Computed values

DFT (r2SCAN) gives Ag2MgF8 (#14) (T/K = 600) a median group velocity of heat-carrying phonons along the direction of lowest thermal conductivity of 1.2 km/s and a median relaxation time of heat-carrying phonons along the lowest-κ direction of 2.4 ps. DFT (r2SCAN) gives Ni7PdSi8 (#2) (T/K = 300) (remark: metallic, and in good metals electrons carry most of the heat; the lattice part leaves out scattering by electrons, so may be too high) an a-axis lattice thermal conductivity of a single 100 nm grain of 4.3 W/m·K, a κL along b in a single 100 nm grain of 4.4 W/m·K and a single-grain lattice thermal conductivity κl (c axis, 100 nm grain) of 4.0 W/m·K.